DFT results

Within transition-state theory on PBEsol with r2SCAN+rVV10's prefactor, a single Cu adatom on Cu(111) with a 3:1 Cu:Ta mixed surface layer (remark: not checked against measurements; the added element's arrangement is assumed; the prefactor is assumed, and may be tenfold off) is found to have a rate constant k_ex(25 °C) per path for exchange with a surface atom of 81000 s⁻¹, a rate constant k_ex(100 °C) per path for exchange with a surface atom of 2.7e+06 s⁻¹, a rate constant k_ex(250 °C) per path for exchange with a surface atom of 1.5e+08 s⁻¹ and a rate constant k_ex(400 °C) per path for exchange with a surface atom of 1.4e+09 s⁻¹.
Within transition-state theory on PBEsol, a single Mo adatom on Mo(110) with a 3:1 Mo:Mn mixed surface layer (remark: not checked against measurements; the added element's arrangement is assumed; the prefactor is assumed, and may be tenfold off) is found to have a rate constant k_ex(25 °C) per path for exchange with a surface atom of 4.8e-10 s⁻¹, a rate constant k_ex(100 °C) per path for exchange with a surface atom of 1.1e-05 s⁻¹, a rate constant k_ex(250 °C) per path for exchange with a surface atom of 1.0 s⁻¹ and a rate constant k_ex(400 °C) per path for exchange with a surface atom of 570 s⁻¹.